Calculated properties

Within PBEsol + transition-state theory with r²SCAN vibrations, zirconium monosilicide (ZrSi) (#63) (0.2 at% Zr above stoichiometry) (remark: the same calculation in r2SCAN missed its lab check on diffusion in compounds; a lower path may exist) is found to have a diffusion activation energy Q of Si along [010] for net transport, not tracer diffusion, at 300 °C of 4.49 eV, a log₁₀ of the b-axis Si diffusivity for net mass transport (not the tracer diffusivity) in cm²/s at 100 °C of -62.7, a log₁₀ of the b-axis Si diffusivity for net mass transport (not the tracer diffusivity) in cm²/s at 300 °C of -41.5 and a log₁₀ of the b-axis Si diffusivity for net mass transport (not the tracer diffusivity) in cm²/s at 400 °C of -35.6.

palladium silicide (Pd2Si) (#189) (0.2 at% Si above stoichiometry) was studied in PBEsol + transition-state theory with r²SCAN vibrations (remark: the same calculation in r2SCAN missed its lab check on diffusion in compounds; the crystal distorts easily, so it may depend on the cell; a lower path may exist), where its E_a of Si net-transport diffusivity (not tracer) at 300 °C, ∥ c equals 0.00 eV.